Simulation summary

According to HSEsol+SOC, the (11-20) surface of ordered Ba₀.₅Ca₀.₅AgZn (P-3m1, No. 164) (4.7 Å thick film) has a calculated band gap of 0.00 eV.
According to DFT-HSE06, Y₂TaBiO₈ (I-4m2, No. 119) has an energy of mixing from YBiO4 and YTaO4 in the I41/amd structure of 7.155 meV/atom.
At the DFT-HSE06 level, a neutral gallium-site vacancy (next to 1 As, 1 P and 2 Sb) in ordered GaP₀.₂₅As₀.₂₅Sb₀.₅ (Amm2, No. 38) (32-atom supercell) shows a calculated gap between filled and empty levels of 0.000 eV.
According to DFT-r2SCAN, a neutral scandium-site vacancy (4-fold site) in YSc₄CuS₈ (R3m, No. 160) (28-atom supercell) has a mean outward shift of the defect site's first shell of neighbours of 0.032 Å and a largest shift of a host atom of 0.145 Å.